DFT (PBEsol) run on Mg3SiN (space group Pm-3m) finished: formation energy from the elements = -0.39 eV per atom
r2SCAN+rVV10 run on monoclinic DySb₃Se₆ (space group P2₁/m) finished: formation energy from the elements = -0.74 eV per atom
r2SCANh run on rhombohedral Ni₅MnTi₂O₁₂ (space group R3) finished: cell volume per atom = 9.6 A^3/atom
HSE06 hybrid DFT run on Bi4CuSnIr7Se11 (space group R3) finished: calculated band gap = 1.01 eV
r2SCAN+rVV10 run on monoclinic Na₂SnS₃ (space group C2/m), (10-1)-oriented surface finished: E_vac − E_VBM = 5.60 eV
r2SCAN meta-GGA run on monoclinic Sc₃Se₂S₂ (space group C2/m) finished: formation energy from the elements = -2.10 eV per atom
r2SCANh run on monoclinic NdNOF₄ (space group P2₁/m) finished: mass density = 4.40 g/cm3, energy above the lowest-energy combination of other phases = 29 meV/atom
HSE06, on the structure from r2SCAN+U run on trigonal LiCr(TeO₃)₂ (space group P3) finished: optical dielectric constant = 3.96
DFT (PBEsol) run on tetragonal LiSrO (space group P4/nmm), wavelength: 633, thickness: 10 finished: polarised reflectance contrast ΔR at 633 nm = 20 points, redness minus yellowness (a* − b*) = -8.0
r2SCAN+rVV10 run on tetragonal Ag₂MgTe₂ (space group P4₂/nmc) finished: formation energy from the elements = -0.38 eV per atom
HSE06 hybrid DFT run on NaReN2 (space group P63/mmc), temperature: 300 finished: lattice thermal conductivity along the c axis at 300 K (BTE, HSE06) = 8.43 W/m-K
r2SCAN meta-GGA run on rhombohedral Gd₆WO₁₂ (space group R-3) finished: modulus of rigidity = 68 GPa, modulus of elasticity = 178 GPa